At the DFT-PBEsol level, Rb4HCl2Br (space group P2/m) (+0.5% uniaxial strain along [100]) shows an E_strain of 0.042 meV per atom and a uniaxial stress σ (positive in tension) of 0.078 GPa. At the PET-MAD-S 1.6 (machine-learned potential) level, Sn2S3Se (space group Ima2, #46) (biaxial ε∥ = -1%, (001) plane) shows an E_strain of 1.503 meV per atom and an average in-plane stress (tensile positive) of -0.983 GPa. According to WC, GaAlN2 (space group Pmmn) (+4.5% shear strain between [010] and [001]) has an E_strain of 14.26 meV per atom and a shear stress τ of 11.38 GPa. According to r2SCAN+rVV10, ZrTiS4 (space group P-3m1, #164) (biaxial ε∥ = -0.75%, (0001) plane) has an E_strain of 1.429 meV per atom and an average in-plane stress (tensile positive) of -1.369 GPa. According to hybrid DFT (HSE06), NiMoO3 (space group R-3, #148) (biaxial ε∥ = -1%, (0001) plane) has an E_strain of 2.106 meV per atom and an average in-plane stress (tensile positive) of -3.475 GPa. At the DFT (r2SCAN) level, Ba4O3 (space group P-43m, #215) (biaxial ε∥ = +3.6%, (111) plane) shows an E_strain of 12.58 meV per atom and an average in-plane stress (tensile positive) of 1.694 GPa. According to PET-OMat-S (machine-learned potential), D022 VPt3 (space group I4/mmm, #139) (-0.75% [110] uniaxial strain) has an E_strain of 0.779 meV per atom and a uniaxial stress σ (positive in tension) of -2.287 GPa. At the r2SCAN+D3(BJ) level, c-Zr3N4 (space group I-43d, #220) (biaxial ε∥ = -0.5%, (110) plane) shows an E_strain of 0.729 meV per atom and an average in-plane stress (tensile positive) of -2.158 GPa. According to DFT (r2SCAN), orthorhombic LaScO3 (biaxial ε∥ = +0.8%, (001) plane) has an E_strain of 1.425 meV per atom and an average in-plane stress (tensile positive) of 2.118 GPa. According to DFT (r2SCAN), AlPS4 (space group I-4, #82) (biaxial ε∥ = +0.5%, (001) plane) has an E_strain of 0.041 meV per atom and an average in-plane stress (tensile positive) of 0.117 GPa. At the EAM (force field) level, Ni7Al (space group I4/mmm, #139) (biaxial ε∥ = -0.75%, (100) plane) shows an E_strain of 0.661 meV per atom and an average in-plane stress (tensile positive) of -1.295 GPa. At the TM level, AlBAs2 (space group P-4m2, #115) (biaxial ε∥ = -0.5%, (001) plane) shows an E_strain of 0.502 meV per atom and an average in-plane stress (tensile positive) of -0.893 GPa. At the DFT (LDA) level, MgZnO2 (space group Pmn21, #31) (biaxial ε∥ = -0.8%, (001) plane) shows an E_strain of 0.666 meV per atom and an average in-plane stress (tensile positive) of -1.027 GPa. According to CHGNet 0.3.0 (machine-learned potential), KLiCu2Br4 (space group I222, #23) (under uniaxial strain of +1% in the [010] direction, other dimensions fixed) has an E_strain of 0.129 meV per atom and a uniaxial stress σ (positive in tension) of 0.140 GPa. According to PET-OMat-S (machine-learned potential), ZnSe (-1.5% [001] uniaxial strain) has an E_strain of 0.700 meV per atom and a uniaxial stress σ (positive in tension) of -0.654 GPa. According to PET-OMat-S (machine-learned potential), Sr2CaIn3Bi6 (space group C2/m, #12) (sheared by +3% between the [001] and [010] axes) has an E_strain of 1.050 meV per atom and a shear stress τ of 0.351 GPa. At the PET-OMAD-S (machine-learned potential) level, zincblende ZnS (space group F-43m, #216) (sheared by +3% between the [110] and [001] axes) shows an E_strain of 2.569 meV per atom and a shear stress τ of 1.432 GPa. According to DFT (LDA), SrBeSbH (space group P3m1) (-1.5% uniaxial strain along [0001]) has an E_strain of 0.963 meV per atom and a uniaxial stress σ (positive in tension) of -1.145 GPa. At the DFT (r2SCAN) level, Li2H4O2BrI (space group Pmm2, #25) (+1% [001] uniaxial strain) shows an E_strain of 0.140 meV per atom and a uniaxial stress σ (positive in tension) of 0.313 GPa. At the DFT (r2SCAN) level, CsHO (space group Cmc21, #36) (biaxial ε∥ = -1.5%, (001) plane) shows an E_strain of 0.872 meV per atom and an average in-plane stress (tensile positive) of -0.504 GPa. According to DFT (r2SCAN), RbTaF6 (space group Fm-3m, #225) (under uniaxial strain of +3% in the [111] direction, other dimensions fixed) has an E_strain of 1.053 meV per atom and a uniaxial stress σ (positive in tension) of 0.422 GPa. According to DFT-PBEsol, LaNbO4 (space group I41/a) (-3% uniaxial strain along [001]) has an E_strain of 5.257 meV per atom and a uniaxial stress σ (positive in tension) of -4.102 GPa. According to r2SCAN+D3(BJ), H6O2ICl (space group R3m, #160) (under biaxial strain of -3% in the (0001) plane, other dimensions fixed) has an E_strain of 3.774 meV per atom and an average in-plane stress (tensile positive) of -1.563 GPa. At the DFT-PBEsol level, Sr2CdO3 (space group Imm2, #44) (biaxial ε∥ = +0.8%, (001) plane) shows an E_strain of 1.161 meV per atom and an average in-plane stress (tensile positive) of 1.480 GPa.